Calculated properties

antipolar Pbca polymorph of HfO2 co-substituted with yttrium (6.25% of metal sites) and gadolinium (6.25% of metal sites) and compensated by oxygen vacancies (3.12% of oxygen sites), 0 GPa, Hf28Y2Gd2O62 quasirandom supercell, single configuration / r²SCAN+rVV10 / V per cation 33.74 Å³